Computed values

Compound	System	Theory	Remark	Bader charge of Co (ground state) [e]	Bader charge of Co (with the core hole, counting its charge) [e]
adsorbate-free (111) surface of CoSi2 with Si/Co/Si as its top three atomic layers	surface Co atom (bonded to 7 Si, and to Al of the adsorbate; 0.6 Å below the adsorbate-free surface's top heavy atom) beside reacted AlMe2Cl (split into CH3AlCl (on Co and Si) and CH3 (on Si)), coverage 0.91 per nm²	r2SCAN on r2SCAN+rVV10 geometries	other products may be lower	-1.57	-1.16